| crystal | space group | case | method | remark | formation energy [eV] |
|---|---|---|---|---|---|
| Nb6Mo5Co | C2/m | neutral Mo vacancy (site 2 of 3), 24-atom cell, from the pure elements | DFT (PBEsol) | - | 2.96 |
| hexagonal LaPt$_{4}$Zn$_{6}$ | #187 | neutral Pt vacancy (VPt) (10-fold site), 33-atom cell, from the pure elements | DFT (PBEsol) | - | 1.98 |
| orthorhombic Rb$_{2}$PdSSe | #44 | neutral Pd vacancy (VPd), 35-atom cell, from the pure elements | HSE06 hybrid DFT | doubtful: it includes the strain energy of another functional's geometry | 3.00 |
| TiAgAl2 | I-4m2 | neutral Al-on-Ag antisite, 36-atom cell, from the pure elements | DFT (PBEsol) | - | -0.88 |
| cubic LaHg$_{2}$Tl | #225 | neutral Tl-on-La antisite (TlLa), 32-atom cell, from the pure elements | PET-OMat-S (machine-learned potential) | - | 1.73 |
| rhombohedral Ag$_{12}$In$_{6}$Sn | #148 | neutral In-on-Ag antisite (InAg) (10-fold site), 38-atom cell, from the pure elements | r²SCAN+D3(BJ) | - | -0.15 |
| YScAl2N4 | P2/m | neutral Y vacancy, 32-atom cell, from the pure elements | DFT (PBEsol) | - | 7.97 |
| trigonal Y$_{2}$Cu$_{2}$GeSn | #156 | neutral Y vacancy (VY) (site 1 of 2), 24-atom cell, from the pure elements | SevenNet-l3i5 (machine-learned potential) | - | 2.96 |
| PdCuGaO4 | Imma | neutral Pd vacancy, 28-atom cell, from the pure elements | HSE06 hybrid DFT | doubtful: it includes the strain energy of another functional's geometry | 0.25 |
| monoclinic KC$_{2}$N$_{2}$I | #12 | neutral N vacancy (VN), 24-atom cell, from the pure elements | HSE06 hybrid DFT | doubtful: it includes the strain energy of another functional's geometry | 4.41 |
| WMo14Al | P4/mmm | neutral Mo vacancy (site 2 of 5), 32-atom cell, from the pure elements | HSE06 hybrid DFT | doubtful: it includes the strain energy of another functional's geometry | 4.20 |
| Ba8SrPt4 | P-1 | neutral Ba vacancy (site 1 of 4), 26-atom cell, from the pure elements | HSE06 hybrid DFT | doubtful: it includes the strain energy of another functional's geometry | 2.41 |
| tetragonal UAsTe | #129 | neutral U vacancy (VU), 24-atom cell, from the pure elements | AM05 | doubtful: it includes the strain energy of another functional's geometry | 1.25 |
| hexagonal La$_{2}$AgSi$_{3}$ | #187 | neutral interstitial O atom (O$_\text{i}$), 24-atom cell, from the pure elements | r2SCAN meta-GGA | - | -3.85 |
| TiMo3Ge7Si | Pm | neutral Ti-on-Mo antisite (site 3 of 3), 24-atom cell, from the pure elements | HSE06 hybrid DFT | doubtful: it includes the strain energy of another functional's geometry | -0.08 |
| monoclinic Ga$_{7}$As$_{5}$Sb$_{2}$ | #8 | neutral As-on-Ga antisite (AsGa) (site 2 of 7), 42-atom cell, from the pure elements | SevenNet-l3i5 (machine-learned potential) | - | 1.13 |
| Pd3Pt5Si2Ge6 | Pm | neutral Pt vacancy (next to 4 Ge, 2 Pd, 2 Pt and 2 Si), 32-atom cell, from the pure elements | PET-OMat-S (machine-learned potential) | - | 1.36 |
| orthorhombic MoPt$_{6}$Ni$_{5}$ | #65 | neutral Pt vacancy (VPt) (next to 2 Mo, 6 Ni and 4 Pt), 36-atom cell, from the pure elements | r²SCAN+rVV10 | - | 1.77 |
| rhombohedral Zr$_{2}$Nb$_{2}$C$_{3}$ | #166 | neutral Nb-on-Zr antisite (NbZr), 28-atom cell, from the pure elements | r²SCAN+SOC | - | 0.34 |
| tetragonal AgAl$_{7}$ | #123 | neutral Ag vacancy (VAg), 32-atom cell, Al-rich | r²SCAN-L | doubtful: it includes the strain energy of another functional's geometry | 0.59 |
| trigonal RhPt$_{2}$Ga$_{2}$ | #164 | neutral Ga-on-Pt antisite (GaPt), 45-atom cell, from the pure elements | PET-OMat-S (machine-learned potential) | - | 1.20 |
| tetragonal Sr$_{3}$Sn$_{4}$Sb | #140 | neutral Sr vacancy (VSr) (11-fold site), 32-atom cell, from the pure elements | optB88-vdW | doubtful: it includes the strain energy of another functional's geometry | 3.07 |
| Sr2Zn4Ga3Ge | C222 | neutral Ge-on-Ga antisite (4-fold site), 30-atom cell, from the pure elements | mBEEF | doubtful: it includes the strain energy of another functional's geometry | 0.11 |
| tetragonal TiTaIr$_{2}$ | #123 | neutral Ir-on-Ti antisite (IrTi), 32-atom cell, from the pure elements | DFT (PBEsol) | doubtful | 0.32 |